Calculated properties

[HSE06] diamond-cubic Ge (Fd-3m), Ga on Ge's site next to N on Ge's site, at the measured lattice, charge 0, C3v symmetry: mean distance from N to 3 Ge neighbours (for the defect's N, 64-site cell, one k-point) = 2.083 Å